DFT results

Calculations on tetragonal Cr3 Si4(110) (I4/mmm) (NM calculation) with r²SCAN yield a work function of 4.5 eV.
With r²SCAN, we obtain for tetragonal Ge1 La1 Rh1(001) (P4/nmm) a work function of 2.2 eV.
Calculations on orthorhombic Mo3 N5(012) (Cmcm) with r2SCAN+rVV10 yield a work function of 4.8 eV.
With r²SCAN, we obtain for the (201) surface of V3Ni6Al (P21/m) a work function of 4.3 eV.
With r²SCAN, we obtain for orthorhombic Pt1 S2 Y4(011) (Cmcm) a work function of 2.7 eV.
With r²SCAN, we obtain for orthorhombic Co1 Fe2 Si3(131) (Cmmm) a work function of 4.8 eV.
With r²SCAN, we obtain for the (110) surface of GaIr2O6 (P42/mnm) a work function of 6.4 eV.
Calculations on orthorhombic Ni1 Tl1 Y1(201) (Pmma) (NM calculation) with r²SCAN yield a work function of 3.5 eV.
Calculations on the (01-15) surface of Ni3Pd2Ga10 (R-3m) (no spin) with r²SCAN yield a work function of 4.4 eV.
Calculations on tetragonal Bi1 Rh2 Zr1(101) (I4/mmm) with PBEsol yield a work function of 3.7 eV.
With r²SCAN, we obtain for cubic Fe1 Ga1 Rh2(211) (Fm-3m) a work function of 4.3 eV.
Calculations on the (0001) surface of Hf2Nb3Sn2C4 (P-3m1) with r²SCAN yield a work function of 5.1 eV.